Relaxed structures from a DFT study of Zn on Si's site at the Frank partial of interstitial type in Si (Fd-3m)

They can include metastable forms and reference structures, such as a clean host or a free molecule. Learned potentials proposed many of the starting structures, and made any amorphous part.

The defect in the dipole's cell (Si623Zn, charge +2), relaxed in r2SCAN:
624
Lattice="20.0514 -20.3168 -0.0005 20.2121 20.3168 -0.0013 0 0 15.3992" pbc="T T T"
Si 25.355 -12.398 0.02
Si 18.646 -9.76 0.019
Si 14.119 -9.161 0.007
Si 20.896 -9.011 0.036
Si 14.141 -6.769 0.043
Si 25.564 6.797 0.035
Si 18.8 9.015 0.035
Si 25.58 9.189 0
Si 21.047 9.768 0.014
Si 14.329 12.391 0.023
Si 25.368 -10.055 0.051
Si 27.657 -9.537 0.088
Si 27.654 -7.158 0.095
Si 20.925 -6.659 0.07
Si 29.929 -6.614 0.09
Si 23.204 -5.973 0.085
Si 16.376 -5.897 0.065
Si 29.937 -4.238 0.124
Si 23.259 -3.595 0.117
Si 16.394 -3.517 0.113
Si 25.544 -2.884 0.137
Si 11.807 -2.814 0.119
Si 18.675 -2.738 0.118
Si 21.051 2.749 0.115
Si 27.857 2.866 0.061
Si 23.328 3.531 0.103
Si 16.46 3.598 0.131
Si 23.334 5.913 0.057
Si 16.5 5.973 0.093
Si 9.774 6.551 0.125
Si 18.779 6.663 0.071
Si 12.045 7.126 0.111
Si 12.037 9.509 0.091
Si 14.323 10.044 0.055
Si 18.734 -0.366 0.183
Si 25.466 -0.45 0.166
Si 21.015 0.376 0.177
Si 14.172 2.888 0.161
Si 9.759 4.152 0.174
Si 27.654 0.398 0.311
Si 14.186 0.469 0.273
Si 11.922 -0.299 0.424
Si 8.293 -1.341 1.471
Si 6.005 -1.136 1.598
Si 31.175 1.298 1.563
Si 5.95 1.128 1.665
Si 33.503 1.136 1.691
Si 3.839 1.957 1.745
Si 37.787 1.975 1.747
Si 22.067 18.349 1.737
Si 19.725 -19.148 1.763
Si 17.549 -15.998 1.848
Si 6.381 -4.763 1.842
Si 8.502 -3.636 1.841
Si 35.729 -1.937 1.788
Si 33.585 -1.125 1.753
Si 31.145 3.64 1.845
Si 33.278 4.776 1.848
Si 22.122 16.008 1.837
Si 19.915 19.157 1.761
Si 24.112 -16.058 1.877
Si 19.746 -15.204 1.864
Si 26.438 -13.253 1.945
Si 13.069 -13.207 1.876
Si 19.747 -12.873 1.902
Si 15.256 -12.233 1.894
Si 21.983 -12.146 1.921
Si 15.274 -9.873 1.929
Si 10.81 -9.566 1.894
Si 17.503 -9.016 1.947
Si 10.86 -7.186 1.89
Si 33.312 -4.738 1.903
Si 35.605 -4.251 1.877
Si 6.36 4.737 1.903
Si 28.841 7.228 1.887
Si 22.196 9.03 1.941
Si 28.887 9.607 1.892
Si 24.421 9.894 1.921
Si 17.702 12.148 1.919
Si 24.428 12.251 1.886
Si 19.936 12.88 1.896
Si 13.245 13.248 1.948
Si 26.611 13.227 1.867
Si 19.926 15.212 1.858
Si 28.737 -10.45 2.02
Si 22.007 -9.811 1.958
Si 24.284 -9.189 1.978
Si 30.994 -7.515 2.025
Si 24.311 -6.827 2.003
Si 17.527 -6.653 1.985
Si 26.592 -6.219 2.019
Si 12.984 -6.029 1.971
Si 19.792 -5.878 1.999
Si 26.679 -3.82 2.031
Si 12.976 -3.593 2.034
Si 19.833 -3.514 2.037
Si 22.127 -2.785 2.048
Si 15.238 -2.736 2.044
Si 24.499 2.75 2.033
Si 19.896 3.526 2.036
Si 26.752 3.623 2.019
Si 19.922 5.89 1.998
Si 26.725 6.06 1.966
Si 13.111 6.197 2.04
Si 22.183 6.668 1.978
Si 15.392 6.818 2.014
Si 8.695 7.486 2.036
Si 15.41 9.182 1.982
Si 17.686 9.811 1.957
Si 10.958 10.424 2.02
Si 28.984 -3.231 2.058
Zn 28.71 -0.836 2.058
Si 22.179 -0.409 2.111
Si 24.468 0.349 2.135
Si 17.589 0.419 2.113
Si 17.607 2.795 2.058
Si 10.794 3.149 2.134
Si 13.076 3.791 2.076
Si 15.318 -0.342 2.17
Si 10.881 0.712 2.424
Si 8.825 -0.074 3.335
Si 5.022 -1.923 3.545
Si 30.628 0.168 3.565
Si 7.152 1.593 3.583
Si 34.61 1.939 3.57
Si 20.743 -18.342 3.689
Si 32.343 -1.573 3.677
Si 2.863 -1.158 3.651
Si 36.805 -1.147 3.676
Si 2.832 1.157 3.67
Si 36.769 1.17 3.656
Si 18.896 18.35 3.685
Si 20.822 -16 3.783
Si 23.042 -15.262 3.804
Si 16.453 -15.229 3.775
Si 16.426 -12.904 3.815
Si 23.073 -12.948 3.843
Si 18.64 -12.096 3.83
Si 11.961 -10.214 3.822
Si 9.711 -6.535 3.805
Si 5.176 -4.213 3.757
Si 9.731 -4.144 3.789
Si 32.235 -3.891 3.837
Si 7.44 3.88 3.825
Si 29.993 4.226 3.808
Si 34.491 4.235 3.763
Si 29.995 6.603 3.811
Si 32.13 7.741 3.806
Si 25.581 9.19 3.849
Si 27.74 10.26 3.818
Si 21.049 12.11 3.824
Si 27.786 12.625 3.796
Si 16.61 12.95 3.841
Si 23.26 12.923 3.807
Si 23.219 15.245 3.768
Si 16.63 15.266 3.8
Si 18.848 16.006 3.777
Si 25.356 -12.396 3.871
Si 25.37 -10.052 3.902
Si 18.653 -9.753 3.868
Si 27.657 -9.531 3.941
Si 14.123 -9.156 3.857
Si 20.903 -9.003 3.885
Si 27.652 -7.148 3.949
Si 14.143 -6.766 3.893
Si 20.939 -6.649 3.919
Si 23.224 -5.962 3.932
Si 16.379 -5.895 3.913
Si 23.336 3.532 3.945
Si 23.337 5.913 3.904
Si 16.5 5.974 3.942
Si 18.779 6.664 3.919
Si 25.566 6.799 3.885
Si 18.8 9.015 3.884
Si 12.036 9.51 3.944
Si 21.047 9.769 3.862
Si 14.322 10.045 3.905
Si 14.329 12.391 3.871
Si 29.922 -6.591 3.972
Si 29.929 -4.205 3.993
Si 23.293 -3.581 3.959
Si 16.397 -3.516 3.961
Si 25.608 -2.902 3.963
Si 11.806 -2.814 3.968
Si 18.679 -2.736 3.965
Si 25.78 -0.482 4.001
Si 18.739 -0.366 4.027
Si 21.024 0.377 4.016
Si 21.057 2.749 3.961
Si 14.172 2.888 4.01
Si 27.955 2.912 3.976
Si 16.46 3.598 3.979
Si 9.758 4.153 4.025
Si 9.774 6.552 3.976
Si 12.043 7.127 3.962
Si 14.185 0.469 4.122
Si 11.921 -0.298 4.274
Si 28.183 0.434 4.285
Si 8.29 -1.341 5.322
Si 6.002 -1.135 5.448
Si 31.437 1.43 5.43
Si 33.679 -1.119 5.529
Si 5.947 1.128 5.514
Si 33.704 1.147 5.504
Si 19.724 -19.146 5.609
Si 35.797 -1.952 5.595
Si 3.836 1.957 5.594
Si 37.786 1.979 5.592
Si 22.065 18.351 5.585
Si 19.913 19.158 5.605
Si 24.111 -16.058 5.726
Si 17.55 -15.994 5.695
Si 19.747 -15.202 5.711
Si 13.089 -13.182 5.731
Si 15.271 -12.218 5.746
Si 10.811 -9.564 5.746
Si 10.861 -7.185 5.741
Si 6.38 -4.763 5.691
Si 35.618 -4.258 5.726
Si 8.501 -3.636 5.69
Si 31.201 3.719 5.724
Si 33.322 4.812 5.708
Si 28.84 7.236 5.746
Si 28.887 9.613 5.746
Si 24.428 12.251 5.735
Si 19.936 12.881 5.745
Si 26.61 13.228 5.716
Si 19.927 15.212 5.705
Si 22.121 16.01 5.685
Si 26.438 -13.252 5.795
Si 19.75 -12.87 5.751
Si 21.986 -12.142 5.771
Si 15.281 -9.862 5.779
Si 22.012 -9.805 5.808
Si 24.289 -9.18 5.829
Si 17.51 -9.009 5.796
Si 17.533 -6.647 5.833
Si 12.985 -6.028 5.821
Si 19.798 -5.873 5.846
Si 33.323 -4.741 5.76
Si 6.359 4.738 5.753
Si 19.922 5.889 5.845
Si 26.723 6.075 5.818
Si 22.183 6.668 5.825
Si 22.196 9.03 5.79
Si 15.41 9.182 5.831
Si 17.685 9.812 5.805
Si 24.421 9.895 5.771
Si 17.702 12.149 5.768
Si 13.249 13.247 5.798
Si 28.738 -10.447 5.871
Si 30.998 -7.514 5.882
Si 24.317 -6.815 5.858
Si 26.6 -6.204 5.879
Si 26.65 -3.794 5.91
Si 12.976 -3.593 5.883
Si 19.843 -3.508 5.88
Si 22.142 -2.782 5.885
Si 15.239 -2.737 5.892
Si 22.233 -0.407 5.907
Si 24.555 0.35 5.92
Si 17.608 2.794 5.904
Si 24.508 2.753 5.867
Si 19.897 3.526 5.88
Si 26.746 3.644 5.881
Si 13.075 3.791 5.926
Si 13.11 6.197 5.89
Si 15.391 6.818 5.863
Si 8.695 7.488 5.886
Si 10.959 10.425 5.875
Si 28.925 -3.149 5.958
Si 15.32 -0.343 6.016
Si 17.591 0.419 5.955
Si 10.792 3.148 5.983
Si 28.871 -0.698 6.332
Si 10.876 0.712 6.274
Si 8.819 -0.073 7.186
Si 30.892 0.101 7.256
Si 5.019 -1.922 7.395
Si 7.145 1.592 7.435
Si 34.66 1.946 7.449
Si 20.741 -18.342 7.539
Si 32.545 -1.579 7.485
Si 2.86 -1.157 7.501
Si 36.808 -1.147 7.52
Si 2.83 1.158 7.521
Si 36.806 1.17 7.522
Si 18.9 18.35 7.535
Si 20.822 -15.999 7.632
Si 16.468 -15.224 7.63
Si 5.176 -4.212 7.606
Si 9.73 -4.144 7.639
Si 34.512 4.241 7.624
Si 27.784 12.627 7.648
Si 23.218 15.247 7.616
Si 18.854 16.007 7.628
Si 23.042 -15.262 7.654
Si 16.433 -12.901 7.667
Si 23.074 -12.946 7.693
Si 25.357 -12.392 7.72
Si 18.645 -12.094 7.681
Si 11.959 -10.219 7.674
Si 18.653 -9.753 7.719
Si 14.122 -9.157 7.707
Si 20.902 -9.005 7.735
Si 14.143 -6.766 7.742
Si 9.71 -6.534 7.655
Si 32.252 -3.872 7.68
Si 7.439 3.879 7.675
Si 29.962 4.199 7.661
Si 23.336 5.91 7.75
Si 29.985 6.586 7.666
Si 25.562 6.803 7.737
Si 32.124 7.734 7.657
Si 18.8 9.016 7.732
Si 25.578 9.194 7.701
Si 21.047 9.77 7.71
Si 27.738 10.263 7.67
Si 21.049 12.111 7.673
Si 14.333 12.389 7.721
Si 16.613 12.949 7.692
Si 23.259 12.926 7.655
Si 16.638 15.264 7.653
Si 25.373 -10.047 7.752
Si 27.661 -9.524 7.792
Si 27.658 -7.139 7.804
Si 20.931 -6.654 7.77
Si 29.924 -6.561 7.815
Si 23.211 -5.967 7.785
Si 16.38 -5.894 7.762
Si 23.262 -3.59 7.818
Si 16.399 -3.515 7.807
Si 25.55 -2.884 7.838
Si 11.806 -2.814 7.817
Si 18.682 -2.736 7.808
Si 21.051 0.375 7.835
Si 21.057 2.748 7.804
Si 27.903 2.849 7.817
Si 23.334 3.525 7.788
Si 16.459 3.597 7.825
Si 16.499 5.973 7.789
Si 9.774 6.552 7.826
Si 18.778 6.664 7.766
Si 12.044 7.127 7.813
Si 12.037 9.51 7.796
Si 14.324 10.044 7.755
Si 29.938 -4.157 7.859
Si 25.553 -0.459 7.941
Si 18.756 -0.366 7.857
Si 14.172 2.887 7.857
Si 9.757 4.152 7.875
Si 14.182 0.468 7.967
Si 11.919 -0.299 8.12
Si 27.797 0.324 8.139
Si 8.285 -1.34 9.173
Si 31.394 1.371 9.228
Si 5.996 -1.136 9.301
Si 33.738 -1.109 9.411
Si 5.94 1.128 9.368
Si 33.676 1.155 9.35
Si 3.826 1.956 9.45
Si 22.064 18.35 9.437
Si 19.737 -19.147 9.469
Si 17.557 -15.994 9.55
Si 6.379 -4.761 9.542
Si 8.501 -3.635 9.541
Si 35.84 -1.952 9.463
Si 37.804 1.979 9.459
Si 22.124 16.009 9.537
Si 19.913 19.158 9.459
Si 24.109 -16.06 9.577
Si 19.752 -15.202 9.564
Si 26.438 -13.252 9.644
Si 13.084 -13.195 9.579
Si 19.751 -12.87 9.603
Si 15.266 -12.225 9.595
Si 21.987 -12.143 9.621
Si 15.277 -9.868 9.629
Si 10.81 -9.566 9.596
Si 17.505 -9.014 9.646
Si 10.861 -7.186 9.59
Si 33.326 -4.738 9.604
Si 35.623 -4.255 9.576
Si 31.19 3.672 9.556
Si 6.358 4.738 9.603
Si 33.308 4.795 9.554
Si 28.833 7.231 9.595
Si 22.194 9.031 9.637
Si 28.885 9.609 9.595
Si 24.416 9.901 9.618
Si 17.705 12.146 9.618
Si 24.425 12.256 9.585
Si 19.938 12.88 9.595
Si 13.253 13.249 9.645
Si 26.608 13.23 9.567
Si 19.931 15.212 9.556
Si 28.739 -10.445 9.72
Si 22.01 -9.807 9.658
Si 24.287 -9.182 9.678
Si 30.999 -7.497 9.727
Si 24.31 -6.818 9.708
Si 17.526 -6.653 9.684
Si 26.592 -6.203 9.729
Si 12.985 -6.029 9.67
Si 19.788 -5.88 9.697
Si 12.977 -3.594 9.731
Si 19.824 -3.516 9.733
Si 22.112 -2.787 9.743
Si 15.24 -2.737 9.74
Si 17.605 2.794 9.75
Si 24.474 2.753 9.729
Si 19.892 3.524 9.725
Si 26.727 3.624 9.725
Si 19.92 5.889 9.692
Si 26.716 6.063 9.665
Si 13.112 6.193 9.738
Si 22.179 6.668 9.67
Si 15.393 6.816 9.713
Si 8.695 7.489 9.735
Si 15.413 9.179 9.68
Si 17.688 9.81 9.656
Si 10.958 10.435 9.72
Si 26.628 -3.794 9.76
Si 28.905 -3.149 9.818
Si 22.138 -0.41 9.792
Si 17.591 0.418 9.79
Si 24.399 0.355 9.828
Si 10.794 3.147 9.832
Si 13.077 3.788 9.774
Si 15.321 -0.343 9.857
Si 28.816 -0.708 10.117
Si 10.881 0.71 10.122
Si 8.824 -0.073 11.033
Si 30.846 0.085 11.073
Si 5.012 -1.921 11.249
Si 32.519 -1.583 11.317
Si 7.15 1.592 11.281
Si 34.637 1.941 11.3
Si 20.732 -18.345 11.408
Si 2.851 -1.158 11.359
Si 36.826 -1.145 11.391
Si 2.822 1.157 11.381
Si 36.789 1.171 11.375
Si 18.912 18.35 11.397
Si 20.821 -16.001 11.486
Si 23.042 -15.263 11.505
Si 16.461 -15.228 11.48
Si 16.428 -12.905 11.517
Si 23.073 -12.948 11.544
Si 18.641 -12.098 11.531
Si 11.957 -10.224 11.522
Si 9.711 -6.535 11.504
Si 5.175 -4.212 11.458
Si 9.731 -4.144 11.488
Si 32.248 -3.878 11.524
Si 7.439 3.879 11.523
Si 29.957 4.179 11.495
Si 34.503 4.236 11.473
Si 29.985 6.571 11.507
Si 32.12 7.727 11.504
Si 25.574 9.198 11.545
Si 27.736 10.263 11.518
Si 21.048 12.109 11.525
Si 27.785 12.627 11.497
Si 16.616 12.947 11.541
Si 23.259 12.925 11.508
Si 23.218 15.247 11.47
Si 16.64 15.263 11.501
Si 18.856 16.006 11.478
Si 25.356 -12.394 11.57
Si 25.371 -10.049 11.602
Si 18.649 -9.757 11.568
Si 27.66 -9.526 11.64
Si 14.119 -9.161 11.556
Si 20.898 -9.009 11.585
Si 14.14 -6.77 11.592
Si 20.925 -6.658 11.62
Si 23.204 -5.972 11.636
Si 16.374 -5.898 11.612
Si 23.308 3.538 11.641
Si 23.325 5.919 11.6
Si 16.501 5.972 11.641
Si 18.78 6.662 11.618
Si 25.552 6.81 11.577
Si 18.8 9.014 11.584
Si 12.039 9.505 11.636
Si 21.048 9.767 11.562
Si 14.325 10.041 11.602
Si 14.336 12.387 11.568
Si 27.654 -7.141 11.651
Si 29.921 -6.562 11.664
Si 29.931 -4.157 11.713
Si 23.247 -3.596 11.668
Si 16.39 -3.519 11.659
Si 25.531 -2.887 11.689
Si 11.808 -2.814 11.667
Si 18.669 -2.74 11.663
Si 18.709 -0.368 11.716
Si 20.974 0.377 11.7
Si 21.036 2.75 11.656
Si 27.888 2.837 11.658
Si 14.175 2.887 11.708
Si 16.463 3.596 11.677
Si 9.758 4.151 11.723
Si 9.775 6.55 11.674
Si 12.045 7.123 11.657
Si 25.513 -0.462 11.782
Si 14.193 0.467 11.817
Si 27.77 0.305 11.949
Si 11.927 -0.299 11.97
Si 8.291 -1.341 13.02
Si 6.003 -1.136 13.147
Si 31.351 1.353 13.069
Si 5.951 1.128 13.215
Si 33.636 1.148 13.196
Si 19.703 -19.147 13.332
Si 35.812 -1.951 13.312
Si 33.701 -1.117 13.259
Si 3.839 1.956 13.296
Si 37.759 1.973 13.329
Si 22.055 18.352 13.299
Si 19.9 19.157 13.329
Si 24.112 -16.059 13.426
Si 17.546 -15.999 13.403
Si 19.744 -15.206 13.415
Si 13.079 -13.201 13.427
Si 15.261 -12.229 13.444
Si 10.808 -9.567 13.444
Si 10.86 -7.187 13.44
Si 6.381 -4.762 13.392
Si 33.329 -4.745 13.446
Si 35.622 -4.257 13.422
Si 8.502 -3.635 13.39
Si 31.179 3.66 13.397
Si 33.298 4.787 13.403
Si 28.833 7.226 13.436
Si 28.885 9.605 13.441
Si 24.427 12.251 13.436
Si 19.936 12.88 13.448
Si 26.61 13.229 13.417
Si 19.926 15.213 13.41
Si 22.12 16.01 13.39
Si 26.438 -13.253 13.494
Si 19.746 -12.874 13.453
Si 21.982 -12.147 13.471
Si 15.274 -9.872 13.479
Si 22.006 -9.811 13.507
Si 24.283 -9.187 13.528
Si 17.502 -9.017 13.496
Si 17.522 -6.656 13.534
Si 12.984 -6.03 13.521
Si 19.784 -5.883 13.548
Si 26.703 3.649 13.547
Si 6.36 4.737 13.452
Si 19.921 5.889 13.547
Si 26.706 6.075 13.499
Si 22.181 6.668 13.528
Si 22.195 9.03 13.491
Si 15.411 9.181 13.531
Si 17.687 9.811 13.507
Si 24.42 9.894 13.471
Si 17.702 12.148 13.471
Si 13.254 13.243 13.491
Si 28.738 -10.451 13.567
Si 31.003 -7.527 13.56
Si 24.306 -6.824 13.557
Si 26.587 -6.211 13.578
Si 26.618 -3.804 13.603
Si 12.976 -3.594 13.583
Si 19.82 -3.52 13.585
Si 22.106 -2.79 13.596
Si 15.238 -2.738 13.594
Si 22.099 -0.412 13.627
Si 24.34 0.358 13.648
Si 17.605 2.794 13.607
Si 24.456 2.757 13.567
Si 19.893 3.525 13.586
Si 13.078 3.789 13.624
Si 13.112 6.196 13.588
Si 15.393 6.817 13.563
Si 8.696 7.485 13.583
Si 10.962 10.415 13.561
Si 28.891 -3.158 13.67
Si 15.318 -0.343 13.72
Si 17.587 0.418 13.662
Si 10.795 3.147 13.682
Si 28.759 -0.705 13.948
Si 10.883 0.71 13.971
Si 8.826 -0.075 14.882
Si 30.787 0.058 14.915
Si 5.024 -1.923 15.095
Si 7.154 1.592 15.132
Si 20.745 -18.343 15.244
Si 32.475 -1.594 15.166
Si 2.866 -1.158 15.204
Si 2.834 1.157 15.222
Si 36.719 1.167 15.245
Si 34.543 1.919 15.185
Si 20.822 -16 15.334
Si 16.449 -15.236 15.33
Si 5.177 -4.213 15.307
Si 9.731 -4.144 15.338
Si 36.767 -1.15 15.26
Si 29.945 4.179 15.331
Si 34.487 4.223 15.324
Si 27.785 12.624 15.346
Si 23.219 15.245 15.318
Si 18.847 16.008 15.331
Si 18.869 18.353 15.258
Si 23.042 -15.263 15.354
Si 16.421 -12.911 15.367
Si 23.072 -12.949 15.393
Si 18.635 -12.102 15.381
Si 11.957 -10.223 15.371
Si 9.71 -6.535 15.354
Si 32.241 -3.897 15.361
Si 7.441 3.88 15.374
Si 29.985 6.572 15.351
Si 32.118 7.728 15.35
Si 27.739 10.259 15.366
Si 21.049 12.11 15.375
Si 23.26 12.923 15.357
Si 16.61 12.951 15.394
Si 16.63 15.268 15.356
